Calculated properties

formula; space group; case; functional; remark; result
CdZnSeTe; P3m1; -4.5% biaxial strain in the (0001) plane, other dimensions held; r²SCAN+D3(BJ)+SOC; -; "ΔE vs. the undeformed cell 44.47 meV atom⁻¹; average in-plane stress (tensile positive) -6.184 GPa"
KRb₃In₄Pb₂Sn₂; I4mm, tetragonal; -; DFT (r2SCAN); doubtful; mean density of states in a window of roughly ±0.4 eV centred on E_F 0.235 states/eV per atom
La4AsPI4; C2/m; -; rev-vdW-DF2; -; mean atomic volume 36.2 Å³ per atom
CsKS; P4₂/mmc, tetragonal; -; hybrid DFT (HSE06); -; mean atomic volume 40.5 Å³ per atom